{"formula": "Y2ZrN2S2", "sg": "Pnma", "xc": "r2SCAN+rVV10", "total magnetic moment per atom [μ_B/atom]": 0.00}
{"formula": "Mg2InO4", "sg": "Cm", "xc": "r²SCAN", "remark": "the magnetic order is undecided", "total magnetic moment per atom [μ_B/atom]": 0.02}
{"formula": "BaLaCuF7", "sg": "P-1", "xc": "r²SCAN", "remark": "the magnetic order is undecided", "total magnetic moment per atom [μ_B/atom]": 0.00}
{"formula": "FeSn2Ge", "sg": "P-3m1", "xc": "r²SCAN", "total magnetic moment per atom [μ_B/atom]": 0.00}
{"formula": "MgNb", "sg": "P-1", "xc": "r²SCAN", "total magnetic moment per atom [μ_B/atom]": 0.00}
{"formula": "ThMn3Ni2", "sg": "P6/mmm", "xc": "r²SCAN", "total magnetic moment per atom [μ_B/atom]": 0.00}
{"formula": "Cs4MnFe3O8", "sg": "P-4", "xc": "HSE", "total magnetic moment per atom [μ_B/atom]": 0.06}
{"formula": "La2NbO4", "sg": "Cm", "xc": "r²SCAN", "remark": "the magnetic order is undecided", "total magnetic moment per atom [μ_B/atom]": 0.02}
{"formula": "Ti2Ni3Bi3", "sg": "Fdd2", "xc": "r2SCAN+rVV10", "total magnetic moment per atom [μ_B/atom]": 0.00}
{"formula": "La2Yb2Te5", "sg": "C2/m", "xc": "r2SCAN+rVV10", "total magnetic moment per atom [μ_B/atom]": 0.00}
{"formula": "ZnAlPO", "sg": "P4/nmm", "xc": "r2SCAN+rVV10", "total magnetic moment per atom [μ_B/atom]": 0.00}
{"formula": "Sr3Au2O4", "sg": "P-421c", "xc": "r²SCAN", "total magnetic moment per atom [μ_B/atom]": 0.00}
{"formula": "Y5N4", "sg": "I4/m", "xc": "r²SCAN", "total magnetic moment per atom [μ_B/atom]": 0.00}
{"formula": "Zn3Fe2In4Te12", "sg": "I-42m", "xc": "r2SCAN+rVV10", "total magnetic moment per atom [μ_B/atom]": 0.00}
{"formula": "ZnGa2GeAs4", "sg": "I-42m", "xc": "r²SCAN", "total magnetic moment per atom [μ_B/atom]": 0.00}
{"formula": "SrRu2Si", "sg": "I4/mmm", "xc": "r²SCAN", "total magnetic moment per atom [μ_B/atom]": 0.27}
{"formula": "MgAgBi", "sg": "F-43m", "xc": "r2SCAN+rVV10", "total magnetic moment per atom [μ_B/atom]": 0.00}
{"formula": "Cu2RuO5", "sg": "P1", "xc": "r²SCAN", "total magnetic moment per atom [μ_B/atom]": 0.12}
{"formula": "Zn2HfGeO6", "sg": "Pna21", "xc": "r²SCAN", "total magnetic moment per atom [μ_B/atom]": 0.00}
{"formula": "SbSI", "sg": "Pnma", "xc": "r²SCAN", "total magnetic moment per atom [μ_B/atom]": 0.00}
{"formula": "BaRe4O12", "sg": "Im-3m", "xc": "r²SCAN", "total magnetic moment per atom [μ_B/atom]": 0.00}
{"formula": "ThFe2", "sg": "P63/mmc", "xc": "r²SCAN", "remark": "the magnetic order is undecided", "total magnetic moment per atom [μ_B/atom]": 1.46}
{"formula": "Zr3CoZn", "sg": "Cmcm", "xc": "r²SCAN", "total magnetic moment per atom [μ_B/atom]": 0.00}
{"formula": "Zr3FeB4", "sg": "Pmmm", "xc": "r²SCAN", "remark": "the magnetic order is undecided", "total magnetic moment per atom [μ_B/atom]": 0.12}
{"formula": "InTiO", "sg": "P321", "xc": "r²SCAN", "total magnetic moment per atom [μ_B/atom]": 0.00}
{"formula": "Na2HgGe", "sg": "P63/mmc", "xc": "r2SCAN+rVV10", "total magnetic moment per atom [μ_B/atom]": 0.00}
{"formula": "ThFe2GeC", "sg": "Cmcm", "xc": "GGA-PBEsol", "total magnetic moment per atom [μ_B/atom]": 0.00}
{"formula": "LiSbN2", "sg": "R-3m", "xc": "r²SCAN", "total magnetic moment per atom [μ_B/atom]": 0.00}
{"formula": "Ge2TcO6", "sg": "P21/c", "xc": "r²SCAN", "total magnetic moment per atom [μ_B/atom]": 0.00}
{"formula": "VZnC", "sg": "P-1", "xc": "r²SCAN", "total magnetic moment per atom [μ_B/atom]": 0.00}
{"formula": "Nb2MnB4", "sg": "Immm", "xc": "r²SCAN", "remark": "the magnetic order is undecided", "total magnetic moment per atom [μ_B/atom]": 0.00}
{"formula": "Co2IrSn", "sg": "R-3m", "xc": "r²SCAN", "remark": "the magnetic order is undecided", "total magnetic moment per atom [μ_B/atom]": 0.96}